Calculated properties

perovskite-type BaTiO3 in which calcium replaces 3 of the barium atoms in 8 formula units, 1 SQS cell, stress = 0
functional: HSE06 on r2SCAN+rVV10 geometries
remark: not checked against measurements; the perovskite cell's tilts and polarity may come from its cation order
formation energy relative to 0.625 perovskite BaTiO3 + 0.375 perovskite CaTiO3: 119.1 meV per formula unit